{"compound": "KAg2YCl6", "space_group": "R3, #146", "method": "r2SCAN+rVV10", "average Bader volume of K [Å³]": 20.6, "average Bader volume of Ag [Å³]": 19.9, "average Bader volume of Y [Å³]": 14.1, "average Bader volume of Cl [Å³]": 31.4}